ZnCdHg4S2Se4 (#8), (100)-plane biaxial strain: +3%
functional: r2SCAN meta-GGA
calculated Eg: 0.00 eV

HgZn5S5Se (P3m1), -2.4% uniaxial strain along [0001]
functional: DFT-LDA
calculated Eg: 1.06 eV